First-principles data

a-Al₂₅Hf₁₂.₅O₆₂.₅, substitutional Si on the O site, mean over sites
functional: DFT-HSE06
remark: this method failed its lab check; a learned potential made the glass
transition level (2+/2-) above E_v: 4.22 eV
transition level (2+/2-) below E_c: 1.52 eV